Simulation summary

CaHg$_{4}$F$_{10}$ in I4/m, No. 87 by r2SCAN shifted to the HSE06 gap -> photon energy at which the direct absorption coefficient reaches 1 μm⁻¹ 4.25 eV, theoretical absorption onset relative to the band gap 0.73 eV, photon energy at which the direct absorption coefficient reaches 10 μm⁻¹ 5.03 eV, 589 nm absorption coefficient due to k-conserving transitions 0.00 per μm, ideal solar conversion efficiency of a 0.5 micron thick PV cell without phonon-assisted absorption 0.1 %
SrPbBr4 in P2/m by r2SCAN+rVV10 shifted to the HSE06 gap -> photon energy at which the direct absorption coefficient reaches 1 μm⁻¹ 4.33 eV, theoretical absorption onset relative to the band gap 0.28 eV, photon energy at which the direct absorption coefficient reaches 10 μm⁻¹ 4.88 eV, 589 nm absorption coefficient due to k-conserving transitions 0.00 per μm, ideal solar conversion efficiency of a 0.5 micron thick PV cell without phonon-assisted absorption 0.0 %
MgZrWO$_{6}$ in P4$_{2}$nm, No. 102 by r2SCAN shifted to the HSE06 gap -> photon energy at which the direct absorption coefficient reaches 1 μm⁻¹ 4.37 eV, theoretical absorption onset relative to the band gap 0.50 eV, photon energy at which the direct absorption coefficient reaches 10 μm⁻¹ 4.44 eV, 589 nm absorption coefficient due to k-conserving transitions 0.00 per μm, ideal solar conversion efficiency of a 0.5 micron thick PV cell without phonon-assisted absorption 0.0 %
CaGa$_{2}$Br$_{8}$ in C2/m, No. 12 by r2SCAN+rVV10 shifted to the HSE06 gap -> photon energy at which the direct absorption coefficient reaches 1 μm⁻¹ 4.39 eV, theoretical absorption onset relative to the band gap 0.09 eV, photon energy at which the direct absorption coefficient reaches 10 μm⁻¹ 5.20 eV, 589 nm absorption coefficient due to k-conserving transitions 0.00 per μm, ideal solar conversion efficiency of a 0.5 micron thick PV cell without phonon-assisted absorption 0.0 %
CsLiSeO$_{3}$·2H$_{2}$O in Cm, No. 8 by r2SCAN shifted to the HSE06 gap -> photon energy at which the direct absorption coefficient reaches 1 μm⁻¹ 6.28 eV, theoretical absorption onset relative to the band gap 0.36 eV, photon energy at which the direct absorption coefficient reaches 10 μm⁻¹ 6.40 eV, 589 nm absorption coefficient due to k-conserving transitions 0.00 per μm, ideal solar conversion efficiency of a 0.5 micron thick PV cell without phonon-assisted absorption 0.0 %
SbOCl in C2/m, No. 12 by r2SCAN+rVV10 shifted to the HSE06 gap -> photon energy at which the direct absorption coefficient reaches 1 μm⁻¹ 4.02 eV, theoretical absorption onset relative to the band gap 0.08 eV, photon energy at which the direct absorption coefficient reaches 10 μm⁻¹ 4.45 eV, 589 nm absorption coefficient due to k-conserving transitions 0.00 per μm, ideal solar conversion efficiency of a 0.5 micron thick PV cell without phonon-assisted absorption 0.0 %
C6H14CuN4O12 in P-1 by r2SCAN+rVV10 shifted to the HSE06 gap -> photon energy at which the direct absorption coefficient reaches 1 μm⁻¹ 5.19 eV, theoretical absorption onset relative to the band gap 0.91 eV, photon energy at which the direct absorption coefficient reaches 10 μm⁻¹ 6.60 eV, 589 nm absorption coefficient due to k-conserving transitions 0.00 per μm, ideal solar conversion efficiency of a 0.5 micron thick PV cell without phonon-assisted absorption 0.0 %
C$_{6}$H$_{16}$Cl$_{4}$MnN$_{2}$ in P2$_{1}$/m, No. 11 by r2SCAN+rVV10 shifted to the HSE06 gap -> photon energy at which the direct absorption coefficient reaches 1 μm⁻¹ 6.00 eV, theoretical absorption onset relative to the band gap 0.01 eV, photon energy at which the direct absorption coefficient reaches 10 μm⁻¹ 6.32 eV, 589 nm absorption coefficient due to k-conserving transitions 0.00 per μm, ideal solar conversion efficiency of a 0.5 micron thick PV cell without phonon-assisted absorption 0.0 %
K$_{2}$AgRhCl$_{6}$ in P$\bar{3}$m1, No. 164 by r2SCAN+rVV10 shifted to the HSE06 gap -> photon energy at which the direct absorption coefficient reaches 1 μm⁻¹ 3.12 eV, theoretical absorption onset relative to the band gap 0.29 eV, photon energy at which the direct absorption coefficient reaches 10 μm⁻¹ 4.42 eV, 589 nm absorption coefficient due to k-conserving transitions 0.00 per μm, ideal solar conversion efficiency of a 0.5 micron thick PV cell without phonon-assisted absorption 3.3 %
KNaZrCl6 in P-31c by r2SCAN+rVV10 shifted to the HSE06 gap -> photon energy at which the direct absorption coefficient reaches 1 μm⁻¹ 5.17 eV, theoretical absorption onset relative to the band gap 0.02 eV, photon energy at which the direct absorption coefficient reaches 10 μm⁻¹ 5.21 eV, 589 nm absorption coefficient due to k-conserving transitions 0.00 per μm, ideal solar conversion efficiency of a 0.5 micron thick PV cell without phonon-assisted absorption 0.0 %
CaZrGeO5 in C2/c by r2SCAN shifted to the HSE06 gap -> photon energy at which the direct absorption coefficient reaches 1 μm⁻¹ 5.94 eV, theoretical absorption onset relative to the band gap 0.27 eV, photon energy at which the direct absorption coefficient reaches 10 μm⁻¹ 6.58 eV, 589 nm absorption coefficient due to k-conserving transitions 0.00 per μm, ideal solar conversion efficiency of a 0.5 micron thick PV cell without phonon-assisted absorption 0.0 %
Ca$_{3}$BiO$_{3}$Cl$_{3}$ in Pnma, No. 62 by r2SCAN shifted to the HSE06 gap -> photon energy at which the direct absorption coefficient reaches 1 μm⁻¹ 5.36 eV, theoretical absorption onset relative to the band gap 0.02 eV, photon energy at which the direct absorption coefficient reaches 10 μm⁻¹ 5.40 eV, 589 nm absorption coefficient due to k-conserving transitions 0.00 per μm, ideal solar conversion efficiency of a 0.5 micron thick PV cell without phonon-assisted absorption 0.0 %
C$_{15}$H$_{11}$IO$_{2}$S in P$\bar{1}$, No. 2 by r2SCAN+rVV10 shifted to the HSE06 gap -> photon energy at which the direct absorption coefficient reaches 1 μm⁻¹ 3.49 eV, theoretical absorption onset relative to the band gap 0.04 eV, photon energy at which the direct absorption coefficient reaches 10 μm⁻¹ 3.56 eV, 589 nm absorption coefficient due to k-conserving transitions 0.00 per μm, ideal solar conversion efficiency of a 0.5 micron thick PV cell without phonon-assisted absorption 1.3 %
InNb$_{3}$O$_{9}$ in P2$_{1}$, No. 4 by r2SCAN shifted to the HSE06 gap -> photon energy at which the direct absorption coefficient reaches 1 μm⁻¹ 4.61 eV, theoretical absorption onset relative to the band gap 0.32 eV, photon energy at which the direct absorption coefficient reaches 10 μm⁻¹ 4.77 eV, 589 nm absorption coefficient due to k-conserving transitions 0.00 per μm, ideal solar conversion efficiency of a 0.5 micron thick PV cell without phonon-assisted absorption 0.0 %
Rb$_{2}$WOCl$_{5}$ in I4mm, No. 107 by r2SCAN+U+rVV10 shifted to the HSE06 gap -> photon energy at which the direct absorption coefficient reaches 1 μm⁻¹ 3.12 eV, theoretical absorption onset relative to the band gap 0.40 eV, photon energy at which the direct absorption coefficient reaches 10 μm⁻¹ 3.18 eV, 589 nm absorption coefficient due to k-conserving transitions 0.00 per μm, ideal solar conversion efficiency of a 0.5 micron thick PV cell without phonon-assisted absorption 2.5 %
PbInMoF6 in P-31c by r2SCAN+U shifted to the HSE06 gap -> photon energy at which the direct absorption coefficient reaches 1 μm⁻¹ 3.21 eV, theoretical absorption onset relative to the band gap 0.11 eV, photon energy at which the direct absorption coefficient reaches 10 μm⁻¹ 3.87 eV, 589 nm absorption coefficient due to k-conserving transitions 0.00 per μm, ideal solar conversion efficiency of a 0.5 micron thick PV cell without phonon-assisted absorption 2.7 %
r-BN in R3m, No. 160 by r2SCAN+rVV10 shifted to the HSE06 gap -> photon energy at which the direct absorption coefficient reaches 1 μm⁻¹ 6.11 eV, theoretical absorption onset relative to the band gap 0.71 eV, photon energy at which the direct absorption coefficient reaches 10 μm⁻¹ 6.11 eV, 589 nm absorption coefficient due to k-conserving transitions 0.00 per μm, ideal solar conversion efficiency of a 0.5 micron thick PV cell without phonon-assisted absorption 0.0 %
Cs$_{2}$UO$_{2}$Br$_{4}$ in P2$_{1}$/c, No. 14 by r2SCAN shifted to the HSE06 gap with spin–orbit coupling -> photon energy at which the direct absorption coefficient reaches 1 μm⁻¹ 3.25 eV, theoretical absorption onset relative to the band gap 0.00 eV, photon energy at which the direct absorption coefficient reaches 10 μm⁻¹ 3.67 eV, 589 nm absorption coefficient due to k-conserving transitions 0.00 per μm, ideal solar conversion efficiency of a 0.5 micron thick PV cell without phonon-assisted absorption 2.5 %
C$_{9}$H$_{10}$N$_{3}$O$_{9}$Sm in P$\bar{1}$, No. 2 by r2SCAN+rVV10 shifted to the HSE06 gap (remark: 4f levels left out) -> photon energy at which the direct absorption coefficient reaches 1 μm⁻¹ 4.31 eV, theoretical absorption onset relative to the band gap 0.03 eV, photon energy at which the direct absorption coefficient reaches 10 μm⁻¹ 4.34 eV, 589 nm absorption coefficient due to k-conserving transitions 0.00 per μm, ideal solar conversion efficiency of a 0.5 micron thick PV cell without phonon-assisted absorption 0.0 %
AlTaO$_{4}$ in I4$_{1}$/a, No. 88 by r2SCAN shifted to the HSE06 gap -> photon energy at which the direct absorption coefficient reaches 1 μm⁻¹ 5.33 eV, theoretical absorption onset relative to the band gap 0.04 eV, photon energy at which the direct absorption coefficient reaches 10 μm⁻¹ 5.39 eV, 589 nm absorption coefficient due to k-conserving transitions 0.00 per μm, ideal solar conversion efficiency of a 0.5 micron thick PV cell without phonon-assisted absorption 0.0 %
ZnGaCrO4 in Imma by r2SCAN+U shifted to the HSE06 gap -> photon energy at which the direct absorption coefficient reaches 1 μm⁻¹ 4.99 eV, theoretical absorption onset relative to the band gap 0.61 eV, photon energy at which the direct absorption coefficient reaches 10 μm⁻¹ 5.49 eV, 589 nm absorption coefficient due to k-conserving transitions 0.00 per μm, ideal solar conversion efficiency of a 0.5 micron thick PV cell without phonon-assisted absorption 0.0 %
orthorhombic La$_{2}$Ti$_{2}$O$_{7}$ in Cmc2$_{1}$, No. 36 by r2SCAN shifted to the HSE06 gap -> photon energy at which the direct absorption coefficient reaches 1 μm⁻¹ 4.64 eV, theoretical absorption onset relative to the band gap 0.19 eV, photon energy at which the direct absorption coefficient reaches 10 μm⁻¹ 5.16 eV, 589 nm absorption coefficient due to k-conserving transitions 0.00 per μm, ideal solar conversion efficiency of a 0.5 micron thick PV cell without phonon-assisted absorption 0.0 %
C$_{18}$H$_{10}$FeN$_{6}$Pd in Pnnm, No. 58 by r2SCAN+rVV10 shifted to the HSE06 gap -> photon energy at which the direct absorption coefficient reaches 1 μm⁻¹ 3.48 eV, theoretical absorption onset relative to the band gap 0.04 eV, photon energy at which the direct absorption coefficient reaches 10 μm⁻¹ 3.69 eV, 589 nm absorption coefficient due to k-conserving transitions 0.00 per μm, ideal solar conversion efficiency of a 0.5 micron thick PV cell without phonon-assisted absorption 1.3 %
Li$_{2}$CaBr$_{4}$ in C2/m, No. 12 by r2SCAN+rVV10 shifted to the HSE06 gap -> photon energy at which the direct absorption coefficient reaches 1 μm⁻¹ 6.04 eV, theoretical absorption onset relative to the band gap 0.11 eV, photon energy at which the direct absorption coefficient reaches 10 μm⁻¹ 6.45 eV, 589 nm absorption coefficient due to k-conserving transitions 0.00 per μm, ideal solar conversion efficiency of a 0.5 micron thick PV cell without phonon-assisted absorption 0.0 %
MnFe7(PO4)8 in Pm by r2SCAN+U shifted to the HSE06 gap -> photon energy at which the direct absorption coefficient reaches 1 μm⁻¹ 3.55 eV, theoretical absorption onset relative to the band gap 0.32 eV, photon energy at which the direct absorption coefficient reaches 10 μm⁻¹ 4.34 eV, 589 nm absorption coefficient due to k-conserving transitions 0.00 per μm, ideal solar conversion efficiency of a 0.5 micron thick PV cell without phonon-assisted absorption 1.7 %
BiGaAl$_{2}$O$_{6}$ in C2/c, No. 15 by r2SCAN shifted to the HSE06 gap with spin–orbit coupling -> photon energy at which the direct absorption coefficient reaches 1 μm⁻¹ 3.65 eV, theoretical absorption onset relative to the band gap 0.07 eV, photon energy at which the direct absorption coefficient reaches 10 μm⁻¹ 3.85 eV, 589 nm absorption coefficient due to k-conserving transitions 0.00 per μm, ideal solar conversion efficiency of a 0.5 micron thick PV cell without phonon-assisted absorption 0.7 %
TlPaTeO$_{6}$ in P$\bar{3}$1c, No. 163 by r2SCAN shifted to the HSE06 gap -> photon energy at which the direct absorption coefficient reaches 1 μm⁻¹ 3.50 eV, theoretical absorption onset relative to the band gap 0.10 eV, photon energy at which the direct absorption coefficient reaches 10 μm⁻¹ 4.47 eV, 589 nm absorption coefficient due to k-conserving transitions 0.00 per μm, ideal solar conversion efficiency of a 0.5 micron thick PV cell without phonon-assisted absorption 1.3 %
LaAsO$_{4}$ in I4$_{1}$/amd, No. 141 by r2SCAN shifted to the HSE06 gap -> photon energy at which the direct absorption coefficient reaches 1 μm⁻¹ 6.43 eV, theoretical absorption onset relative to the band gap 0.33 eV, photon energy at which the direct absorption coefficient reaches 10 μm⁻¹ 7.17 eV, 589 nm absorption coefficient due to k-conserving transitions 0.00 per μm, ideal solar conversion efficiency of a 0.5 micron thick PV cell without phonon-assisted absorption 0.0 %
C$_{24}$H$_{12}$Br$_{2}$F$_{8}$N$_{6}$O$_{2}$ in P$\bar{1}$, No. 2 by r2SCAN+rVV10 shifted to the HSE06 gap -> photon energy at which the direct absorption coefficient reaches 1 μm⁻¹ 2.99 eV, theoretical absorption onset relative to the band gap 0.00 eV, photon energy at which the direct absorption coefficient reaches 10 μm⁻¹ 3.67 eV, 589 nm absorption coefficient due to k-conserving transitions 0.00 per μm, ideal solar conversion efficiency of a 0.5 micron thick PV cell without phonon-assisted absorption 3.2 %
ZnS in P3m1, No. 156 by r2SCAN shifted to the HSE06 gap -> photon energy at which the direct absorption coefficient reaches 1 μm⁻¹ 3.42 eV, theoretical absorption onset relative to the band gap 0.03 eV, photon energy at which the direct absorption coefficient reaches 10 μm⁻¹ 4.61 eV, 589 nm absorption coefficient due to k-conserving transitions 0.00 per μm, ideal solar conversion efficiency of a 0.5 micron thick PV cell without phonon-assisted absorption 1.6 %
Ac$_{3}$Mg$_{2}$TaO$_{9}$ in P$\bar{3}$m1, No. 164 by r2SCAN shifted to the HSE06 gap -> photon energy at which the direct absorption coefficient reaches 1 μm⁻¹ 5.20 eV, theoretical absorption onset relative to the band gap 0.33 eV, photon energy at which the direct absorption coefficient reaches 10 μm⁻¹ 5.87 eV, 589 nm absorption coefficient due to k-conserving transitions 0.00 per μm, ideal solar conversion efficiency of a 0.5 micron thick PV cell without phonon-assisted absorption 0.0 %
rubidium lithium cadmium fluoride (RbLi2Cd2F7) in I4/mmm, no. 139 by r2SCAN shifted to the HSE06 gap -> photon energy at which the direct absorption coefficient reaches 1 μm⁻¹ 7.05 eV, theoretical absorption onset relative to the band gap 1.61 eV, photon energy at which the direct absorption coefficient reaches 10 μm⁻¹ 7.49 eV, 589 nm absorption coefficient due to k-conserving transitions 0.00 per μm, ideal solar conversion efficiency of a 0.5 micron thick PV cell without phonon-assisted absorption 0.0 %